Computed values

With r2SCAN, we obtain for Pt2NiCu9 (P4/mmm) (remark: doubtful) a DOS near EF (about ±0.4 eV) of 0.437 states/eV per atom.
With LDA, we obtain for Co₃FeS₈ (R3̄, rhombohedral) (+2% biaxial strain parallel to (0001), zero out-of-plane strain) a DOS near EF (about ±0.4 eV) of 0.524 states/eV per atom, a spin polarisation near the Fermi level of 36.62 % and a max. atomic spin moment ms of 0.790 μB.
With LDA, we obtain for MoTa₅C₆ (C2/m, monoclinic) (under 20 GPa pressure) a DOS near EF (about ±0.4 eV) of 0.319 states/eV per atom.
With LDA, we obtain for SnMoS2Se2 (P3m1) a DOS near EF (about ±0.4 eV) of 0.219 states/eV per atom.
With PBE, we obtain for Zr₂Hf₅N₇ (C2/m, monoclinic) (+1% biaxial strain parallel to (010)) a DOS near EF (about ±0.4 eV) of 0.312 states/eV per atom, an E_strain of 3.530 meV per atom and a direction-averaged in-plane stress σip (positive for tension) of 4.949 GPa.
Calculations on GeSi3C3Sn (P3m1) with optB88-vdW yield a DOS near EF (about ±0.4 eV) of 0.140 states/eV per atom.
With SCAN, we obtain for Al₂W₃Zr₃C₄ (P3m1, trigonal) a DOS near EF (about ±0.4 eV) of 0.402 states/eV per atom.
Calculations on Al₃Pd₅ (Pbam, orthorhombic) with PBEsol yield a DOS near EF (about ±0.4 eV) of 0.310 states/eV per atom.